Computed values

Task: estimate the LAK on r2SCAN geometries result for an O atom (bonded to 1 In, 1 Ga and 1 Zn; 3.18 Å from the defect) at an O vacancy holding two H (charge 0; as two H on metals; the missing O was bonded to 3 In and 1 Ga; nearest metals Ga at 1.9 Å, In at 2.3 Å, In at 2.4 Å, In at 2.8 Å and Zn at 3.3 Å) in a-InGaZnO4 at a low density of 5.53 g/cm³ (remark: such values missed their lab check; a learned potential made the glass; includes a lasting rearrangement of the glass).
Answer: ¹⁷O quadrupolar coupling constant C_Q 3.74 MHz

Task: estimate the HSE06 on r2SCAN geometries result for an O atom (bonded to 3 Ga at 1.86 to 1.90 Å) in a-Ga-Zn-O (cation ratio Ga:Zn = 5:1) (non-defective cell, melt-quench realization 6) (remark: such values missed their lab check; a learned potential made the glass).
Answer: ¹⁷O quadrupolar coupling constant C_Q 5.96 MHz

Q: What does HSE06 on r2SCAN geometries give for an O atom (bonded to 2 In and 1 Zn at 1.89 to 2.12 Å) in a-InGaZnO (In:Ga:Zn = 3:1:1) (non-defective cell, melt-quench realization 5) (remark: such values missed their lab check; a learned potential made the glass; the sign means little, as η is near 1)?
A: The ¹⁷O quadrupolar coupling constant C_Q is -5.50 MHz.

Q: What does LAK on r2SCAN geometries give for an O atom (bonded to 1 In and 3 Ga; to 2 Ga without the defect; 2.67 Å from the defect) at interstitial H (charge -1; as H on metal; nearest metals Ga at 1.6 Å, Ga at 2.7 Å, Ga at 2.9 Å, Zn at 3.2 Å and Zn at 3.4 Å) in a-InGaZnO (In:Ga:Zn = 1:2:1) (remark: such values missed their lab check; a learned potential made the glass; usually not the lowest form at this charge)?
A: The ¹⁷O quadrupolar coupling constant C_Q is 3.99 MHz.

Task: estimate the r²SCAN result for an O atom (bonded to 1 In, 1 Ga and 1 Zn; 2.90 Å from the defect) at an O vacancy (charge 0; the missing O was bonded to 3 In and 1 Zn; nearest metals Zn at 1.9 Å, In at 1.9 Å, In at 2.1 Å, In at 2.3 Å and Ga at 3.3 Å) in a-InGaZnO (In:Ga:Zn = 2:1:3) (remark: such values missed their lab check; a learned potential made the glass).
Answer: ¹⁷O quadrupolar coupling constant C_Q 4.70 MHz and electric field gradient asymmetry parameter 0.53

Q: What does HSE06 on r2SCAN geometries give for an O atom (bonded to 3 In at 2.05 to 2.11 Å) in amorphous In-Ga-Zn oxide (In:Ga:Zn = 10:1:1) (defect-free, quenched sample 5) (remark: such values missed their lab check; a learned potential made the glass)?
A: The ¹⁷O quadrupolar coupling constant C_Q is 4.92 MHz.

Q: What does r²SCAN give for an O atom (bonded to 1 In and 2 Ga at 1.84 to 2.18 Å) (the higher in coupling of 2 such) in a-In-Ga-O (cation ratio In:Ga = 1:1) (non-defective cell, melt-quench realization 7) (remark: such values missed their lab check; a learned potential made the glass)?
A: The ¹⁷O quadrupolar coupling constant C_Q is 4.73 MHz and the electric field gradient asymmetry parameter is 0.84.

Task: estimate the HSE06 on r2SCAN geometries result for an O atom (bonded to 1 In and 3 Zn; 2.89 Å from the defect) at an O vacancy holding two H (charge +2; as one H on metal and a hydroxyl; the missing O was bonded to 2 In and 1 Zn; nearest metals Zn at 1.8 Å, In at 2.2 Å, In at 2.5 Å, In at 3.4 Å and In at 3.4 Å) in amorphous In-Zn oxide (In:Zn = 5:1) (remark: such values missed their lab check; a learned potential made the glass; the sign means little, as η is near 1).
Answer: ¹⁷O quadrupolar coupling constant C_Q -2.63 MHz

Q: What does HSE06 on r2SCAN geometries give for an O atom (of a hydroxyl; neighbours In at 2.11 Å (which has 6 O), In at 2.20 Å (6 O), In at 2.33 Å (6 O); H at 0.974 Å; 0.97 Å from the defect) at interstitial H (charge +1; as a hydroxyl; nearest metals In at 2.5 Å, In at 2.6 Å, In at 2.6 Å, In at 3.0 Å and In at 3.4 Å) in amorphous In2O3 (remark: such values missed their lab check; a learned potential made the glass)?
A: The ¹⁷O quadrupolar coupling constant C_Q is -5.73 MHz and the electric field gradient asymmetry parameter is 0.39.

Task: estimate the r²SCAN result for an O atom (bonded to 1 In and 2 Ga; 2.60 Å from the defect) at an O vacancy holding one H (charge -1; as H on metal; the missing O was bonded to 1 In and 3 Ga; nearest metals Ga at 1.4 Å, Ga at 2.0 Å, Ga at 2.3 Å, In at 3.1 Å and Ga at 3.3 Å) in a-In-Ga-O (cation ratio In:Ga = 1:2) (remark: such values missed their lab check; a learned potential made the glass; metals trap two of the electrons, and in HSE06 such forms are almost never as stable as charge +1).
Answer: ¹⁷O quadrupolar coupling constant C_Q 4.33 MHz and electric field gradient asymmetry parameter 0.76

Task: estimate the r²SCAN result for an O atom (bonded to 4 Zn; 3.72 Å from the defect) at an O vacancy (charge +2; the missing O was bonded to 3 Ga; nearest metals Ga at 1.8 Å, Ga at 1.8 Å, Ga at 2.3 Å, Zn at 3.3 Å and Zn at 3.4 Å) in a-Ga-Zn-O (cation ratio Ga:Zn = 1:1) (remark: such values missed their lab check; a learned potential made the glass; includes a lasting rearrangement of the glass).
Answer: ¹⁷O quadrupolar coupling constant C_Q 2.93 MHz and electric field gradient asymmetry parameter 0.67

Q: What does r²SCAN give for an O atom (bonded to 1 In and 3 Zn; 3.28 Å from the defect) at interstitial H (charge -1; as a hydroxyl; nearest metals Zn at 2.4 Å, Zn at 2.4 Å, Zn at 2.4 Å, Zn at 2.4 Å and In at 2.5 Å) in a-In-Zn-O (cation ratio In:Zn = 1:2) (remark: such values missed their lab check; a learned potential made the glass; it may ionize in a larger cell; metals trap two of the electrons, and in HSE06 such forms are almost never as stable as charge +1; the sign means little, as η is near 1)?
A: The ¹⁷O quadrupolar coupling constant C_Q is 2.47 MHz and the electric field gradient asymmetry parameter is 0.93.

Q: What does r²SCAN give for an O atom (bonded to 3 In at 2.01 to 2.14 Å) (the higher in coupling of 2 such) in amorphous In-Ga oxide (In:Ga = 3:1) (defect-free, quenched sample 7) (remark: such values missed their lab check; a learned potential made the glass)?
A: The ¹⁷O quadrupolar coupling constant C_Q is 5.19 MHz and the electric field gradient asymmetry parameter is 0.15.

Q: What does r²SCAN give for an O atom (bonded to 3 Ga at 1.87 to 2.00 Å) in a-In-Ga-O (cation ratio In:Ga = 1:5) (non-defective cell, melt-quench realization 3) (remark: such values missed their lab check; a learned potential made the glass)?
A: The ¹⁷O quadrupolar coupling constant C_Q is 5.17 MHz and the electric field gradient asymmetry parameter is 0.38.

Task: estimate the HSE06 on r2SCAN geometries result for an O atom (bonded to 2 In and 2 Zn; 3.30 Å from the defect) at an O vacancy (charge 0; the missing O was bonded to 2 In and 2 Zn; nearest metals In at 1.6 Å, In at 1.9 Å, Zn at 2.3 Å, Zn at 2.7 Å and Zn at 2.9 Å) in a-InGaZnO (In:Ga:Zn = 5:1:6) (remark: such values missed their lab check; a learned potential made the glass).
Answer: ¹⁷O quadrupolar coupling constant C_Q 2.96 MHz

Q: What does HSE06 on r2SCAN geometries give for an O atom (bonded to 2 Ga and 1 Zn at 1.81 to 1.99 Å) in amorphous Ga-Zn oxide (Ga:Zn = 2:1) (defect-free, quenched sample 4) (remark: such values missed their lab check; a learned potential made the glass)?
A: The ¹⁷O quadrupolar coupling constant C_Q is 5.21 MHz.